{"compound": "kesterite silver zinc tin sulfide", "method": "r2SCAN+rVV10", "net magnetization [μ_B/atom]": 0.00}
{"compound": "FeSi-type osmium monosilicide", "space_group": "P2_13", "lab value": "density 13.71 g/cm³ (FeSi type)", "method": "r²SCAN", "mass per unit volume [g/cc]": 13.46, "formation energy with respect to competing phases [meV/atom]": -2, "cohesive energy per atom [eV atom⁻¹]": 6.77}
{"compound": "(111)-oriented PtCdSb surface", "space_group": "F-43m", "method": "RPBE", "RPBE ΔE_ads(*H) [eV]": -0.05, "E_ads of CO (RPBE) [eV]": -0.61, "RPBE adsorption energy of H relative to that of CO [eV]": 0.56}
{"compound": "Bi5Cu4S10", "space_group": "C2/m", "method": "r²SCAN", "formation energy per atom [eV atom⁻¹]": -0.36}
{"compound": "GdLu2Cd3", "space_group": "P4/mmm", "method": "r²SCAN", "net magnetization [μ_B/atom]": 1.32}
{"compound": "NaCu3TiSe4", "space_group": "P-43m", "method": "r²SCAN", "net magnetization [μ_B/atom]": 0.00}
{"compound": "excess hole in strained corundum-type Al2O3 (ε = −1%, −2%)", "method": "VASP (tuned hybrid, single points)", "polaron binding energy [eV]": 0.648, "hopping activation energy Ea [eV]": 0.268, "optical depth (E_opt) [eV]": 2.60}
{"compound": "surface with Cl–Si(O)(O)–S–Si–OH dimers at an applied strain of −2%", "method": "VASP (PBE, half hole)", "oxygen 1s binding-energy shift ΔEB [eV]": -0.03, "Si 2p CLS (right atom) [eV]": 1.44}